Simulation summary

DFT-r2SCAN run on rock-salt AlN co-doped with 12.5 at.% Be and 12.5 at.% Zr (cation basis), zero pressure, one Al36Be6Zr6N48 SQS (remark: the same calculation in r2SCAN+rVV10 missed its lab check) finished: energy relative to the wurtzite phase = 283.7 meV per formula unit
HSE06-D3(BJ)//r2SCAN+rVV10 with a CCSD(T) cluster correction run on α-cristobalite SiO2(101) with 4.9 single silanols per nm², reaction O-SiH2(NEt2)* + NH2 → O-SiH2(NEtCHMe)* + NH3 (hydrogen abstraction by a radical; following O-H* + SiH2(NEt2)2 → O-SiH2(NEt2)* + HNEt2; the grafted Si is bonded to one O of the surface), 1.63 nm² cell (remark: not checked against measurements) finished: adsorption energy before reaction (negative if bound) = -0.39 eV
DFT-r2SCAN run on Ge-doped InAlP2 (P-4m2, 1.4×10²¹ cm⁻³, 12.5% of Al sites substituted), ordered alloy, periodically repeated neutral dopants, lattice constants fixed at the undoped r2SCAN values, no SOC (remark: not checked against measurements) finished: magnetic moment per dopant = 0.89 μB, magnetic moment on Ge = 0.15 μB, magnetic moment on Ge's neighbors = 0.28 μB
DD-PBE0 on HSE06 geometries run on cubic yttrium sesquioxide (space group Ia-3), Y-site Ge, charge 0, spin 1/2, on the Y site with 6 O at a mean 2.28 Å, about C3 symmetry, nucleus: O with 3 Y at 2.17 to 2.23 Å, 2.62 Å from the atom with the most spin, mean of 3 alike (remark: this charge is never the stable one) finished: isotropic ¹⁷O hyperfine coupling a = -38.8 MHz, axial ¹⁷O hyperfine coupling b (A∥ = a + 2b) = -8.55 MHz, quadrupole coupling eQVzz/h of ¹⁷O = -1.84 MHz, net spin on the atom (in its Voronoi cell) = 0.066 electrons
DFT-r2SCAN run on BaTiO3 (space group P4mm), tetragonal perovskite structure, in tension along [111], other stresses relaxed (remark: in r2SCAN the structure is unstable, or nearly so, even before it's strained; the structure may change to another form before the highest stress) finished: strain energy (at 8.4% tensile strain) = 43.5 meV/atom, strain energy (at 8.8% tensile strain) = 46.6 meV/atom, strain energy (at 10% tensile strain) = 58.9 meV/atom, strain energy (at 11.2% tensile strain) = 71.7 meV/atom, strain energy (at 11.9% tensile strain) = 78.1 meV/atom, strain energy (at 12.5% tensile strain) = 84.7 meV/atom
r2SCAN+rVV10//rev-vdW-DF2 run on solid W(C11H19N2)2(NtBu)Cl2 (C11H19N2 has SMILES CC(C)(C)c1cc(C(C)(C)C)[n-]n1), ordered P21/c representation of a disordered molecular crystal, 4-formula-unit primitive cell, hypothetically packed as in the analogous Mo compound (remark: the same calculation in rev-vdW-DF2 missed its lab check on differences between like compounds) finished: static sublimation energy (no vibrations) = 171.7 kJ/mol, sublimation enthalpy at 298 K (estimated as the static energy minus 2RT) = 166.7 kJ/mol
rev-vdW-DF2 run on SiH3CH3 adsorbed on Ru/Si-terminated CsCl-type RuSi(110) precovered with 2.1 tmm per nm², 0.97 nm² cell, tmm: trimethylenemethane (remark: it may split as it lands) finished: net Bader charge on the adsorbate = 0.06 e, work function change on adsorption = -0.29 eV, highest harmonic wavenumber of the adsorbate = 3067 cm-1
DFT-HSE06 run on rhombohedral perovskite lanthanum aluminium oxide, O-site F adjacent to La-site Sr, minimum-energy configuration at every charge state (remark: rough, as the host's stress is far from linear; the supercell may bias an open shell's anisotropy; depends on the cell's size; it may have changed its form; not checked against measurements) finished: transition level above the valence band top at +1% strain under uniaxial stress along [100] in the most favourable orientation (+1/0) = 0.206 eV